Computed values

compound	symmetry	method	assured hole DOS mass mdh calculated with the HSE06 hybrid functional [mₑ]	HSE06 mean in-plane hole mass [mₑ]
ordered W0.5Mo0.5SeS	P-6m2	HSE06 hybrid DFT	0.67	0.46
ordered W0.5Mo0.5Se2	P-6m2	HSE06 hybrid DFT	0.75	0.59